First-principles data

* Li₂TaNbO₆ in P4/m, at p = 2 GPa: PBE mean atomic volume 11.4 A^3/atom